{"compound": "CsNdZnTe3", "space_group": "Cmcm", "method": "r²SCAN", "incompressibility [GPa]": 19}
{"compound": "Ti3Cu2", "space_group": "P4/nmm", "method": "r²SCAN", "incompressibility [GPa]": 137}
{"compound": "K2Dy(CO3)(PO4)", "space_group": "P21/m", "method": "r²SCAN", "incompressibility [GPa]": 39}
{"compound": "CuFe2V3O12", "space_group": "P-1", "method": "r²SCAN+U", "incompressibility [GPa]": 102}
{"compound": "Ca4Te3S", "space_group": "R3m", "method": "r²SCAN", "incompressibility [GPa]": 29}
{"compound": "Bi2Ge3S6", "space_group": "R3m", "method": "r²SCAN+rVV10", "incompressibility [GPa]": 31}
{"compound": "Gd2MoO6", "space_group": "C2/c", "method": "r²SCAN+U+rVV10", "incompressibility [GPa]": 126}
{"compound": "AgCuHgGeSe4", "space_group": "I-4", "method": "r²SCAN+rVV10", "incompressibility [GPa]": 61}
{"compound": "Ba2InTaO6", "space_group": "Fm-3m", "method": "r²SCAN+rVV10", "incompressibility [GPa]": 165}
{"compound": "GeSi2O6", "space_group": "C2/c", "method": "r²SCAN", "incompressibility [GPa]": 25}
{"compound": "ordered Mg0.5Cd0.5GeP2", "space_group": "I-4", "method": "r²SCAN+rVV10", "incompressibility [GPa]": 75}
{"compound": "Mg2OS", "space_group": "Pmmn", "method": "r²SCAN", "incompressibility [GPa]": 100}
{"compound": "In2GeSe", "space_group": "I-42d", "method": "r²SCAN", "incompressibility [GPa]": 48}
{"compound": "CaCdZn2Se4", "space_group": "I-4", "method": "r²SCAN+rVV10", "incompressibility [GPa]": 54}
{"compound": "NiPd2Te2", "space_group": "Ibam", "method": "GGA-PBEsol", "incompressibility [GPa]": 114}
{"compound": "Cr2Mn3Ga", "space_group": "P-3m1", "method": "r²SCAN", "incompressibility [GPa]": 87}
{"compound": "Sr3Ni4Zn4", "space_group": "I-43m", "method": "r²SCAN", "incompressibility [GPa]": 68}
{"compound": "NaSCN", "space_group": "Pnma", "method": "r²SCAN", "incompressibility [GPa]": 17}
{"compound": "Ag6RhF12", "space_group": "R-3", "method": "r²SCAN", "incompressibility [GPa]": 65}
{"compound": "Mg2NiIr5B2", "space_group": "P4/mbm", "method": "r²SCAN", "incompressibility [GPa]": 243}
{"compound": "Mg3Mo2O7", "space_group": "Cc", "method": "r²SCAN+U", "incompressibility [GPa]": 176}
{"compound": "AgCd2AlTe4", "space_group": "I-4", "method": "r²SCAN+rVV10", "incompressibility [GPa]": 46}
{"compound": "Ag2HgSnTe4", "space_group": "I-42m", "method": "r²SCAN+rVV10", "incompressibility [GPa]": 44}
{"compound": "RbH3P2O6", "space_group": "P-1", "method": "r²SCAN+rVV10", "incompressibility [GPa]": 25}
{"compound": "ordered SiTe0.5Se0.5", "space_group": "Pm", "method": "r²SCAN+rVV10", "incompressibility [GPa]": 25}
{"compound": "ScHf3N", "space_group": "P3m1", "method": "r²SCAN", "incompressibility [GPa]": 123}
{"compound": "ZrTaN", "space_group": "P4/nmm", "method": "r²SCAN", "incompressibility [GPa]": 225}
{"compound": "ScZrNi2Sn2", "space_group": "R3m", "method": "r²SCAN", "incompressibility [GPa]": 116}
{"compound": "orthorhombic La2TiO5", "method": "r²SCAN+U+rVV10", "incompressibility [GPa]": 130}
{"compound": "Ti2CrB2", "space_group": "P4/mbm", "method": "GGA-PBEsol", "incompressibility [GPa]": 234}
{"compound": "Ce2ZrO6", "space_group": "P-3m1", "method": "r²SCAN+rVV10", "incompressibility [GPa]": 213}
{"compound": "Y3GaC", "space_group": "Pm-3m", "method": "r²SCAN", "incompressibility [GPa]": 84}